compound  symmetry  system  method  remark  min. Eg^dir (G0W0, HSE06 start) [eV]  minimum direct gap minus fundamental gap (G0W0 on HSE06) [eV]  experimental value
cubic Pb₂Rb₂O₃  I2₁3  -  G0W0 from HSE06  -  3.43  0.03  -
monoclinic PmTl₃Se₃  P2₁/m  -  G0W0 from HSE06  4f levels left out  2.41  0.47  -
PbPr2Si2S8  Cc  -  G0W0 from HSE06  4f levels left out  3.98  0.11  -
Al2GeS  I-42d  -  G0W0 from HSE06  -  2.53  0.41  -
rhombohedral ordered Cd₀.₈Zn₀.₂S  R3m  -  G0W0 from HSE06  -  2.72  0.00  -
tetragonal MgCN₂  I4̄2d  -  G0W0 from HSE06  -  7.48  0.26  -
zinc-blende AlP  F4̄3m  -  G0W0 from HSE06  -  4.61  1.76  smallest direct gap = 3.62 eV
Sr2Sc2O5  C2/m  -  G0W0 from HSE06  -  6.30  0.02  -
orthorhombic Be₂MgSe₃  Fdd2  start: HSE06  G0W0 from HSE06  -  4.55  0.00  -